Crystal & Space group & Theory & Density of states at the Fermi level with spin-orbit coupling [per eV per atom] \\
\hline
ScZrSb$_{2}$ & I4$_{1}$/amd & r2SCAN+rVV10 & 0.48 \\